Calculated properties

## NiCoMn2 (space group Pmmm), (001) plane strained biaxially by +2%
PBEsol results
magnetic moment per atom: 0.00 μB/atom

## ordered BaFe2P1.5As0.5 (space group Amm2)
PBE results
magnetic moment per atom: 0.00 μB/atom

## Mn3TeO6 (space group R-3)
r2SCAN results
magnetic moment per atom: 0.00 μB/atom

## AgNi3 (space group Cmmm)
PBEsol results
magnetic moment per atom: 0.36 μB/atom

## Fe3Co2Ni (space group P4/mmm)
revPBE results
magnetic moment per atom: 2.12 μB/atom

## PdCo (space group R-3m), P = 1.5 GPa
LDA results
magnetic moment per atom: 1.08 μB/atom
measured: PdCo (Fm-3m) at ambient pressure: saturation moment per atom = 1.16 μB (extrapolated to 0 K and infinite field, magnetic induction)

## Fe4N (space group Pm-3m), -0.5% [001] uniaxial strain
revPBE results
magnetic moment per atom: 1.74 μB/atom
measured: unstrained Fe4N (Pm-3m): saturation moment per atom = 1.8 μB

## Sn2Cu3Co3 (space group Amm2), -4.5% biaxial strain parallel to (001), zero out-of-plane strain
PBEsol results
magnetic moment per atom: 0.18 μB/atom

## ReWTe4 (space group P-6m2), P = 4 GPa
PBE results
magnetic moment per atom: 0.09 μB/atom

## Fe (space group I4/mmm)
PBE results
magnetic moment per atom: 0.00 μB/atom
measured: Fe (bct, I4/mmm): saturation moment per atom = 2.2 μB (40 K, 0.8 nm film on MgO(001), Au capped, polarised neutron reflection)

## Co6MgP4 (space group P-6m2), with the lattice vectors of MgRh6P4
r2SCAN results
magnetic moment per atom: 0.34 μB/atom

## NiCo2Fe (space group P2/m)
SCAN results
magnetic moment per atom: 1.74 μB/atom

## MgAgAs-type NiErSb, (001) plane strained biaxially by -1.5%
LDA results
magnetic moment per atom: 0.93 μB/atom

## Mn2ScLuO6 (space group P-3m1)
PBEsol results
magnetic moment per atom: 0.77 μB/atom

## ordered VSe0.5Te1.5 (space group P-3m1)
PBE+D3(BJ) results
magnetic moment per atom: 0.28 μB/atom

## NiCo3Ir2 (space group C2/m)
LDA results
magnetic moment per atom: 0.78 μB/atom

## NbVSe4 (space group P21/c)
r2SCAN+D3(BJ)-ATM results
magnetic moment per atom: 0.33 μB/atom

## D03 GaMn3, +1.5% [110] uniaxial strain
r2SCAN results
magnetic moment per atom: 0.00 μB/atom
measured: GaMn3 (cubic D0_3, Fm-3m): saturation moment per atom = 0.133 μB (film, 300 K, on V-buffered MgO, possible atomic disorder)

## SnVSe4 (space group P2/m)
PBE+D3(BJ) results
magnetic moment per atom: 0.14 μB/atom

## WVO4 (space group Cmmm), P = 5 GPa
optB86b-vdW+U results
magnetic moment per atom: 0.34 μB/atom

## RuTiBa2O6 (space group P4/mmm), (001) plane strained biaxially by -1.5%
LDA results
remark: doubtful
magnetic moment per atom: 0.00 μB/atom

## CoAl (space group P4/nmm)
PBEsol results
magnetic moment per atom: 0.49 μB/atom

## NiPdPtFe3 (space group Pmm2)
PBEsol results
magnetic moment per atom: 1.65 μB/atom

## FeLuGe (space group Pnma)
PBE results
magnetic moment per atom: 0.00 μB/atom